Calculated properties

| compound | space group | theory | E(VB) − E(VB−1) [eV] |
|---|---|---|---|
| CsNaBr2 | P4/nmm, #129 | r²SCAN+rVV10 | 0.00 |
| Sr2Bi2O5 | Ima2, #46 | r2SCAN meta-GGA | 0.94 |
| C3BiH9 | P-1 | r²SCAN+rVV10 | 0.17 |
| CuAsSe2 | Pna21 | r2SCAN meta-GGA | 0.00 |
| MgZrF6 | Fm-3m | r2SCAN meta-GGA | 0.00 |
| PrCdSbO | P4/nmm, #129 | r2SCAN meta-GGA | 0.00 |
| C38H30Cl2O2P2Ru | P-1 | r²SCAN+rVV10 | 0.41 |
| RbCd2GaO4 | I-42m, #121 | r2SCAN meta-GGA | 0.10 |
| C7H8N2O2 | Cc, #9 | r²SCAN+rVV10 | 0.00 |
| RbLuO2 | R-3m, #166 | r2SCAN meta-GGA | 0.00 |
| CsGaSiO4 | P63, #173 | r2SCAN meta-GGA | 0.00 |
| CH6F6N3P | R-3m, #166 | r²SCAN+rVV10 | 0.00 |